{"compound": "(11-20)-oriented O3SiZn surface", "space_group": "R3m", "system": "11.0 Å thick film", "method": "r2SCAN", "E_vac − E_VBM [eV]": 7.13}
{"compound": "(100)-oriented KLaNaNbO5 surface", "space_group": "P4/nmm", "system": "5.8 Å thick film", "method": "r2SCAN+rVV10", "E_vac − E_VBM [eV]": 5.40}
{"compound": "MgCdS2", "space_group": "P-4m2", "system": "(100) surface, 18.3 Å film", "method": "HISS", "E_vac − E_VBM [eV]": 7.09}
{"compound": "(100)-oriented ordered In0.8Ga0.2As surface", "space_group": "I-4", "system": "14.2 Å thick film", "method": "WC", "E_vac − E_VBM [eV]": 4.52}
{"compound": "(100)-oriented GeSc2Te4 surface", "space_group": "I-4m2", "system": "11.6 Å thick film", "method": "PBEsol", "E_vac − E_VBM [eV]": 4.84}
{"compound": "BrHSZr", "space_group": "R3m", "system": "isolated sheet, 2L", "method": "rVV10", "remark": "doubtful", "E_vac − E_VBM [eV]": 6.86}
{"compound": "(110)-oriented ordered In0.5Ga0.5Sb surface", "space_group": "Pmc2_1", "system": "11.6 Å thick film", "method": "r2SCAN", "E_vac − E_VBM [eV]": 4.70}
{"compound": "(100)-oriented AgF6V surface", "space_group": "C2/m", "system": "7.8 Å thick film", "method": "HSEsol+SOC", "E_vac − E_VBM [eV]": 8.71}
{"compound": "(11-20)-oriented HgSe2TeZn2 surface", "space_group": "P3m1", "system": "8.4 Å thick film", "method": "PBEsol", "E_vac − E_VBM [eV]": 5.42}
{"compound": "(10-10)-oriented Cd6Se5Te surface", "space_group": "P31m", "system": "19.6 Å thick film", "method": "vdW-DF", "E_vac − E_VBM [eV]": 5.57}
{"compound": "BaMoO4", "space_group": "P21/m", "system": "(001) surface, 7.5 Å film", "method": "r2SCAN", "E_vac − E_VBM [eV]": 6.12}
{"compound": "(010)-oriented BaF8Sn2V surface", "space_group": "P-1", "system": "11.0 Å thick film", "method": "HISS", "E_vac − E_VBM [eV]": 5.07}
{"compound": "IRhSe", "space_group": "P2_1/m", "system": "isolated sheet, 2L", "method": "r2SCAN", "E_vac − E_VBM [eV]": 5.31}
{"compound": "(100)-oriented BiMgRb surface", "space_group": "P4/nmm", "system": "4.9 Å thick film", "method": "HISS", "E_vac − E_VBM [eV]": 3.20}
{"compound": "(100)-oriented AlFe2LaO6 surface", "space_group": "Imm2", "system": "11.1 Å thick film", "method": "r2SCAN", "E_vac − E_VBM [eV]": 5.39}
{"compound": "GeS4Se6Sn4", "space_group": "Cm", "system": "isolated sheet, 2L", "method": "rVV10", "E_vac − E_VBM [eV]": 6.16}